* BaUSiO6(112) in P4_2/m, on: anion: DFT-r2SCAN H adsorption energy at an anion site -1.20 eV